When Sn₂Li₂O₅ (Ccc2) (uniaxially strained by +1% along [010]) is calculated with DFT-PBEsol, the energy difference ΔE with respect to the unstrained lattice is 0.301 meV/atom and the uniaxial stress (+ tensile, − compressive) is 0.667 GPa.
We ran LAK on double perovskite TaInSr₂O₆ (remark: doubtful: it includes the strain energy of another functional's geometry) and found that its total-energy difference E − E_C2/m is -4.87 meV/atom.